Computed values

1. hcp Re (31-42) twin boundary: r2SCAN shortest Re-Re distance 2.44 Å